First-principles data

1. Cd₂Ge₂As₃P (C2), at 600 K: r2SCAN+rVV10 cubic forces at classical thermal displacements percent of harmonic 26, four phonon percent of heat carrying phonons scattering 22, tunnelling percent of conductivity 3